Calculated properties

With r2SCAN, we obtain for IrPt4Pd3 [I4/mmm] a V/N of 15.0 A^3/atom.

In the lab, bulk SrS (NaCl structure, Fm-3m) shows a smallest direct gap of 4.83 eV (2 K, at X). Calculations on a rock-salt strontium sulfide(110) slab (6.3 Å thick film) with TASK yield a calculated minimum direct energy gap of 3.169 eV.